LAK on r2SCAN geometries predicts that a Zn atom (bonded to 4 O; 3.71 Å from the defect) at an O vacancy holding one H (charge -1; as H on metal; the missing O was bonded to 1 Ga and 2 Zn; nearest metals Zn at 1.6 Å, Zn at 1.7 Å, Zn at 2.1 Å, Zn at 2.2 Å and Zn at 3.3 Å) in amorphous In-Ga-Zn oxide (In:Ga:Zn = 1:1:4) (remark: such values missed their lab check; a learned potential made the glass; it may ionize in a larger cell; metals trap two of the electrons, and in HSE06 such forms are almost never as stable as charge +1; includes a lasting rearrangement of the glass) has a ⁶⁷Zn C_Q of -22.7 MHz.
optB88-vdW//rev-vdW-DF2 gives Hf(NH₃)Br₄* → Hf(NH₃)Br₃* + Br* on Hf/N-terminated HfN(100) (remark: the same calculation in rev-vdW-DF2 missed its lab check; the program warned about an electronic state) an activation energy from the adsorbed reactant of 0.71 eV.
r2SCAN+rVV10//rev-vdW-DF2 predicts that an adlayer of CH3O on Si-terminated HfSi(210) (axes b < c < a) (1.07 nm² cell) (remark: not checked against measurements; the surface itself rearranges; at best metastable in rev-vdW-DF2) has a coverage-dependent average formation energy per adsorbate, θ = 10.3 nm⁻², relative to CH₄, H₂O and H₂ in the gas phase of 0.27 eV.
transition-state theory on ωB97M-V//r2SCAN+rVV10 gives the reaction O-SiPh(OMe)2* + H2O → O-SiPh(OH)(OMe)* + MeOH (co-reactant's ligand exchange; following O-H* + SiPh(OMe)3 → O-SiPh(OMe)2* + MeOH; the grafted Si is bonded to one O of the surface) on SiO₂(101) surface (α-cristobalite) bearing 4.9 OH/nm² as single silanols (1.63 nm² simulation cell) (remark: r2SCAN+rVV10 missed its lab check on barriers; a higher saddle may lie on the way) a log₁₀ of the first-order rate constant for reaction from the adsorbed state, in s⁻¹, at 300 °C of -0.1 and a log₁₀ of the first-order rate constant for reaction from the adsorbed state, in s⁻¹, at 400 °C of 1.5.
rev-vdW-DF2 gives the dissociation of adsorbed SiF₂I into adsorbed SiF₂ and I on Si/Ti-terminated C54 TiSi₂(131) (a < b < c setting) a length of the breaking Si-I bond in the transition state of 3.27 Å, a TS imaginary mode frequency with a frozen slab (absolute value) of 57 cm^-1, a net Bader charge of the adsorbate at the transition state of -0.83 e and a ΔE_ZPE‡ for the forward reaction of -0.01 eV.
rev-vdW-DF2 on r2SCAN+rVV10 geometries predicts that the reaction Si-Si + HF → Si-F + H-Si of one molecule with one Si-Si bond in silicon-rich a-SiN:H ([H] = 13 at.%, cell composition Si₅₂N₅₆H₁₆) (lowest value found among bonds of this type) (remark: the same calculation in r2SCAN+rVV10 missed its lab check on reaction energies; the glass is a bond-switching model) has a reaction energy relative to the gas-phase molecule and the pristine glass (negative = exothermic) of -1.37 eV.
r2SCAN+rVV10 predicts that initially bare amorphous InGaZnO4, after replacing 7.7 O per nm² by 2 Cl each (1.16 nm² cell) (remark: a rebuilt layer, which a real surface needn't reach; one patch of a glass that a learned potential made) has a highest occupied energy level in the top half of the slab with respect to vacuum of -8.54 eV and a CBM of the slab's upper half vs. vacuum of -5.13 eV.
r²SCAN gives an In atom (bonded to 6 O at 2.02 to 2.44 Å) in a-InGaO (In:Ga = 1:1) (defect-free quenched configuration #2) (remark: such values missed their lab check, which had only other elements; a learned potential made the glass) a ¹¹⁵In nuclear quadrupole coupling constant (C_Q) of -237 MHz and a quadrupole asymmetry parameter η of 0.46.